[DD-PBE0 on HSE06 geometries] 4H-SiC, Mg_Si–Mg_Si complex, 4H polytype, charge -1, spin 3/2, on the hexagonal site of Si and the quasi-cubic site of Si, about C1 symmetry, nucleus: Si with 4 C at 1.81 to 1.89 Å, 3.89 Å from the atom with the most spin (remark: the isotropic part lacks core polarization): A_iso(²⁹Si) = 10.0 MHz, axial spin-dipolar term b of the ²⁹Si A-tensor (A∥ = a_iso + 2b) = -0.47 MHz